Compound  Space group  System  Theory  Remark  γ_surf [J/m^2]
InZnF6 (11-20)  R-3  13.2 Å film  r2SCAN+rVV10+SOC  doubtful: it includes the strain energy of another functional's geometry  0.72
AgW (010)  Cmme  8.9 Å film  HSEsol  doubtful: it includes the strain energy of another functional's geometry  2.06
TiZrSi (100)  P4/nmm  9.4 Å film  GGA-PBEsol  -  2.40
Ga2Au2Sb (0001)  P63/mmc  12.8 Å film  LDA  doubtful: it includes the strain energy of another functional's geometry  0.86
CoNbP (10-10)  P-62m  20.8 Å film  GGA-PBEsol  -  2.90
Ge2HfTiO6 (11-20)  R3m  5.6 Å film  MACE-MPA-0 (machine-learned potential)  -  0.41
SnNbTiHf (110)  P4mm  7.4 Å film  PET-OMat-S (machine-learned potential)  -  1.50
NiGeP3 (010)  Cc  5.3 Å film  HISS  doubtful: it includes the strain energy of another functional's geometry  0.92
TiPt2  Immm  (010) surface, 5.7 Å film  HSE  doubtful: it includes the strain energy of another functional's geometry  2.72
LiC2HO2 (010)  P-1  4.7 Å film  LDA  doubtful: it includes the strain energy of another functional's geometry  0.33
Pt5W (100)  Cmmm  7.8 Å film  GGA-PBEsol  -  2.45
AuMgP (11-20)  P3m1  10.3 Å film  GGA-PBEsol  -  0.75
Cu5Ag (110)  P4/mmm  5.6 Å film  MACE-MPA-0 (machine-learned potential)  -  1.18
Ag2Pt (001)  P2/m  12.3 Å film  WC  doubtful: it includes the strain energy of another functional's geometry  1.37
NbLi3O4 (010)  Pmn21  11.2 Å film  GGA-PBEsol  -  0.46
Ag2CaS2 (11-20)  P-3m1  10.3 Å film  GGA-PBEsol  -  0.68